DFT results

Calculations on Ag on the Co site at the CSL interface between Si-terminated CoSi2(111) and Ta-terminated TaN(0001) in the WC structure (substitutional on Co (1.3 Å from the interface plane, one solute per 0.86 nm²), 7:12 commensurate cells, misorientation 10.9°, TaN strains -2.2% and -2.2%) with DFT-r2SCAN (remark: not checked against measurements; an idealized interface, with no sites tried inside the TaN) yield an energy of the segregated solute minus that of the solute on a substitutional site in bulk CoSi2 of -0.35 eV. With RPBE+D4, we obtain for Ti substituting for Si at the coincidence interface of Si-terminated CoSi2(111) with two sheets of graphene (one solute atom per 1.10 nm², matched at 3:7 surface cells, rotated by 10.9°, graphene strained by 0.1% and 0.1%) (remark: not checked against measurements; an idealized interface, with no sites tried inside the graphene) a segregation energy at the most stable site, relative to a substitutional site in bulk CoSi2 (negative = favorable segregation) of -0.22 eV.